Calculated properties

| Crystal | Space group | System | Functional | Remark | Energy difference ΔE with respect to the Pmm2 arrangement having 0% dissimilar-atom pairs [meV atom⁻¹] |
|---|---|---|---|---|---|
| TiNiPt₂AlGa | Pmm2, no. 25 | Pmm2 order with 100% unlike pairs | HSE06 hybrid DFT | doubtful: it includes the strain energy of another functional's geometry | -9.313 |